Calculated properties

Formula; Symmetry; System; Method; Remark; Result
Ti₅Pt₃; No. 193; neutral platinum antisite on the titanium site (15-fold site), 32-site supercell; r2SCAN+SOC; -; D(E) averaged from about 0.4 eV below to about 0.4 eV above EF 0.936 states/eV per atom
Pd₂Si; No. 157; indium replacing palladium (11-fold site), 1 out of 18; DFT (LDA); -; D(E) averaged from about 0.4 eV below to about 0.4 eV above EF 0.213 states/eV per atom
Sr₂As₃P₃; No. 8; -; DFT (PBEsol); -; "D(E) averaged from about 0.4 eV below to about 0.4 eV above EF 0.116 states/eV per atom; energy relative to the composition-weighted average of SrP₃ and SrAs₃ in their C2/m forms 34.40 meV atom⁻¹"
Sr₂Rh₃Zn; No. 166; neutral missing zinc atom, 24-site supercell; optB88-vdW; -; D(E) averaged from about 0.4 eV below to about 0.4 eV above EF 1.020 states/eV per atom
Ti₂Sn; No. 194; gold replacing tin, 1 out of 12; hybrid DFT (HSE06); -; D(E) averaged from about 0.4 eV below to about 0.4 eV above EF 0.534 states/eV per atom
MgCuIn₄; No. 140; -; optB88-vdW; -; D(E) averaged from about 0.4 eV below to about 0.4 eV above EF 0.318 states/eV per atom
LaPt₃B; No. 99; gold replacing platinum (9-fold site), 16.7% Au substitution; r2SCAN+SOC; -; D(E) averaged from about 0.4 eV below to about 0.4 eV above EF 0.384 states/eV per atom
WPt2; Immm; -; HSE12s; -; D(E) averaged from about 0.4 eV below to about 0.4 eV above EF 0.412 states/eV per atom
Ca₅AuZn₄; No. 123; neutral missing zinc atom (site 1 of 2), 40-site supercell; HSE12s; -; D(E) averaged from about 0.4 eV below to about 0.4 eV above EF 0.589 states/eV per atom
La₂Ir₃NiP₄; No. 115; neutral missing iridium atom (5-fold site), 40-site supercell; optB88-vdW; -; D(E) averaged from about 0.4 eV below to about 0.4 eV above EF 0.498 states/eV per atom
Fe₂Ni₇; No. 189; copper replacing iron, 1 out of 6; DFT (r2SCAN); -; "D(E) averaged from about 0.4 eV below to about 0.4 eV above EF 0.920 states/eV per atom; DOS spin polarization near EF -67.60 %; total spin moment ms of the cell 27.55 μB; highest spin moment of any atom 2.972 μB"
La₂Pd₃AuSb₄; No. 115; neutral gold antisite on the lanthanum site, 30-site supercell; HSE12s; -; D(E) averaged from about 0.4 eV below to about 0.4 eV above EF 0.298 states/eV per atom
AuCu3-type UPb₃; -; cadmium replacing lead, 1 out of 24; DFT (PBEsol); not the ground state; "D(E) averaged from about 0.4 eV below to about 0.4 eV above EF 1.962 states/eV per atom; DOS spin polarization near EF 63.73 %; total spin moment ms of the cell 20.23 μB; highest spin moment of any atom 2.301 μB"
CaZrCu2; P4/mmm; Ta substituting for Zr, 1 in 8; hybrid DFT (HSE06); -; D(E) averaged from about 0.4 eV below to about 0.4 eV above EF 0.655 states/eV per atom
Pt5Cu; Cmmm; -; DFT (r2SCAN); -; D(E) averaged from about 0.4 eV below to about 0.4 eV above EF 0.996 states/eV per atom
LaAg₈Cu₄; No. 12; platinum replacing silver (14-fold site), 1 out of 16; DFT (r2SCAN); -; D(E) averaged from about 0.4 eV below to about 0.4 eV above EF 0.329 states/eV per atom